clean Si(111)-2×2 with adatoms, reaction SiH3CH3(g) → SiH3* + CH3* (dissociative adsorption; SiH3 goes to the Si rest atom and CH3 to the Si adatom) at an adatom and the nearest rest atom (bare Si and bare Si), 1.54 nm² cell by r2SCAN+rVV10 => ZPE(TS) − ZPE(adsorbed reactants) -0.02 eV, zero-point energy correction to the transition-state energy relative to the separated reactants -0.01 eV, zero-point energy correction to the adsorption energy before reaction 0.01 eV, zero-point correction to the reaction energy (from the separated reactants to the product) 0.03 eV
OH-covered a-SiO2 with 4.1 OH nm⁻², reaction O-H* + O-Mo(NtBu)2(NMe2)* → (O)2Mo(NtBu)2* + HNMe2 (later ligand exchange; following O-H* + Mo(NtBu)2(NMe2)2 → O-Mo(NtBu)2(NMe2)* + HNMe2; the grafted Mo is bonded to one O of the surface), 1.45 nm² cell by r2SCAN+rVV10 (remark: one patch of a glass that a learned potential made) => E_ZPE(TS) − E_ZPE(initial state) -0.01 eV
H-covered Ge(111), reaction SnCl4(g) + H* → SnCl3* + HCl(g) (exchange with a surface group; the two bonds swap partners) at a surface Ge atom, 1.25 nm² cell by r2SCAN+rVV10 => difference in zero-point energy between the transition state and the adsorbed state -0.11 eV, zero-point energy correction to the transition-state energy relative to the separated reactants -0.10 eV, zero-point energy correction to the adsorption energy before reaction 0.01 eV, ZPE correction to the reaction energy, separated reactants → separated products -0.04 eV
GaN (11-20) surface, otherwise clean, reaction NH3(g) + CH3* → NH2* + CH4(g) (exchange with a surface group; the molecule's H atom bonds to the surface group's C atom, and the rest of the molecule stays on the surface) at a surface Ga atom, a neighbouring N bears H, 1.14 nm² cell by r2SCAN+rVV10 (remark: the saddle covers only part of the step) => difference in zero-point energy between the transition state and the adsorbed state -0.17 eV, zero-point energy correction to the transition-state energy relative to the separated reactants -0.03 eV
dimerized Si0.5Ge0.5(100)-(2×1) with all dimer atoms singly capped by chlorine, etch step (*Ge)(*Si)GeCl2 + HCl(g) → (*Si)GeCl3 + *GeH (HCl breaking the Ge-Ge back bond; once the site has reacted with 1 HCl), at the Ge that starts bonded to Cl at 2.17, Cl at 2.18, Si at 2.41 and Ge at 2.45 Å, whose 2.45 Å bond breaks, 1.22 nm² cell by r2SCAN+rVV10 (remark: includes the strain of a crowded layer; one random arrangement of the alloy) => change in zero-point energy from the adsorbed reactant to the transition state -0.08 eV, ZPE correction to the transition-state energy relative to the separated reactants -0.05 eV, ZPE correction to the reactant adsorption energy 0.03 eV, change in zero-point energy from the separated reactants to the product 0.06 eV
NH2/NH-terminated β-Si3N4(10-10) (4.5 NH2/nm², 4.5 NH/nm²), etch step (*N)3Si(NH2) + HF(g) + HF(g) → (*N)2SiF(NH2) + *NH + HF(g) (HF breaking the Si-N back bond, with a second HF as the proton's relay), 1.32 nm² cell by r2SCAN+rVV10 (remark: a lower adsorbed state, with the proton already passed, may exist; a proton is already shared or passed in the adsorbed state; the saddle covers only a later part of the step) => change in zero-point energy from the adsorbed reactant to the transition state -0.02 eV
bare α-Al2O3(0001), reaction SiMe3(NMe2) → SiMe3* + NMe2* (dissociative adsorption), 1.37 nm² cell by r2SCAN+rVV10 => difference in zero-point energy between the transition state and the adsorbed state -0.05 eV, zero-point energy correction to the transition-state energy relative to the separated reactants -0.04 eV, zero-point energy correction to the adsorption energy before reaction 0.01 eV, zero-point vibrational energy (ZPVE) correction to the reaction energy of the product relative to the separated reactants -0.02 eV
clean InP(001)-(2×4) in the mixed-dimer model, reaction Al(CH3)3(g) → Al(CH3)2* + CH3* (dissociative adsorption; Al(CH3)2 goes to the P atom and CH3 to the In atom) at the two atoms of one dimer (bare In and bare P), 2.77 nm² cell by r2SCAN+rVV10 => difference in zero-point energy between the transition state and the adsorbed state -0.01 eV, zero-point energy correction to the transition-state energy relative to the separated reactants 0.05 eV, zero-point energy correction to the adsorption energy before reaction 0.06 eV, zero-point vibrational energy (ZPVE) correction to the reaction energy of the product relative to the separated reactants 0.05 eV
(01-12) surface of α-AlF3 at its hexacoordinate site, ligand transfer F* + HCl → Cl* + HF, which hands Cl to a top Al atom (originally bonded to 6 F), 1.92 nm² cell by r2SCAN+rVV10 (remark: the saddle may be that of another motion) => ZPVE correction to the activation barrier from the adsorbed state -0.04 eV, zero-point energy correction to the transition-state energy, relative to the separated reactants 0.03 eV
uncovered monoclinic HfO2 (-111), ligand transfer O* + NbF5 → O-NbF4* + F*, which hands F to a top Hf atom (originally bonded to 6 O), 1.31 nm² cell by r2SCAN+rVV10 => ZPVE correction to the activation barrier from the adsorbed state 0.00 eV, zero-point energy correction to the transition-state energy, relative to the separated reactants 0.04 eV, zero-point correction to the adsorption energy before reaction 0.04 eV, zero-point vibrational energy correction to the reaction energy, separated reactants to product 0.05 eV
otherwise hydrogen-covered (000-1) face of 4H-SiC with bilayer steps, reaction GeH4(g) → GeH3* + H* (dissociative adsorption; GeH3 goes to the C atom and H to the Si atom) at an atom of a step's edge and a top atom bonded to it (bare Si and bare C), 2.62 nm² cell by r2SCAN+rVV10 => difference in zero-point energy between the transition state and the adsorbed state 0.00 eV, zero-point energy correction to the transition-state energy relative to the separated reactants 0.04 eV, zero-point energy correction to the adsorption energy before reaction 0.04 eV, zero-point vibrational energy (ZPVE) correction to the reaction energy of the product relative to the separated reactants 0.10 eV